DFT results

HSE predicts that FeGa2Ni5 [No. 139] has a calculated E_g of 0.00 eV. optB88-vdW predicts that Co2Y6Zn [No. 71] has a DOS near E_F (about ±0.4 eV) of 1.028 states/eV per atom. PET-OMat-S (machine-learned potential) predicts that MoNi5 [No. 65] has a shear modulus (VRH average) of 93.78 GPa, a VRH Young's modulus of 245.0 GPa, a VRH Poisson's ratio of 0.306, a polycrystalline longitudinal sound velocity of 5.981 km s⁻¹, a v_t (polycrystal) of 3.161 km s⁻¹ and an elastic Debye temperature θ_D of 466.3 K. AM05 predicts that a neutral Se vacancy (4-fold site) in K3BiAs6Se12 [P-3] (44-atom cell, from the pure elements) (remark: doubtful: it includes the strain energy of another functional's geometry) has a formation energy of 1.11 eV. SevenNet-0 (machine-learned potential) predicts that the (010) surface of TiW3 [Immm] (8.9 Å film) has a γ_surf of 2.96 J/m². HSE predicts that AsBaCu [No. 198] has a calculated E_g (direct) of 1.767 eV and a hole effective mass m_h* harmonically averaged over directions of 0.748 m₀. r²SCAN predicts that vanadium on the uranium site in Na4O5U [No. 87] (1/4 substitution) has a M_tot per cell of 0.999 Bohr magnetons and a maximum local spin moment of 0.245 Bohr magnetons. GGA-PBEsol predicts that Ca2F2Te [No. 69] (remark: doubtful: it relaxed to a cell whose proportions differ from the given one's by over 8%) has a shear modulus (VRH average) of 31.15 GPa, a VRH Young's modulus of 79.49 GPa, an elastic stiffness c11 of 125.8 GPa, an elastic stiffness c12 of 23.51 GPa, an elastic stiffness c13 of 34.19 GPa and an elastic stiffness c33 of 98.35 GPa. MACE-MPA-0 (machine-learned potential) gives Co6W7(10-11) [No. 166] (8.1 Å thick) a γ_surf of 3.09 J/m². GGA-PBEsol gives IrMgRuSn [No. 216] (remark: without LO-TO splitting) a highest phonon wavenumber at q = 0 (without LO–TO splitting) of 309 cm^-1. HSE predicts that PdTiZn2 [No. 216] has a calculated E_g of 0.00 eV. HSE predicts that a neutral niobium-site vacancy (VNb) (next to 3 C and 3 N) in CHfNNb [No. 156] (32-site supercell, all Δμ = 0 relative to the elemental phases) (remark: doubtful: it includes the strain energy of another functional's geometry) has a formation energy of 4.76 eV. HSE predicts that Co2HfSc [No. 123] (remark: doubtful: it includes the strain energy of another functional's geometry) has an E_f of -0.53 eV/atom. PET-OMat-S (machine-learned potential) gives BaCaCu8P4 [C2/m] a shear modulus (VRH average) of 27.98 GPa, a VRH Young's modulus of 73.73 GPa, a highest Gamma-point phonon wavenumber of the calculated cell of 332.0 cm^-1, an enthalpy of mixing ΔH_mix from the Cmmm end members BaCu4P2 and CaCu4P2 of 32.94 meV atom⁻¹, a VRH Poisson's ratio of 0.318 and a polycrystalline longitudinal sound velocity of 4.247 km s⁻¹. GGA-PBEsol predicts that CoAlGe [P4/nmm] has a lowest Γ-point phonon frequency excluding acoustic modes (imaginary reported as negative) of 140.6 cm^-1. GGA-PBEsol predicts that Mo2Nb4W3(10-10) [No. 164] (3.9 Å thick) has a γ_surf of 3.24 J/m².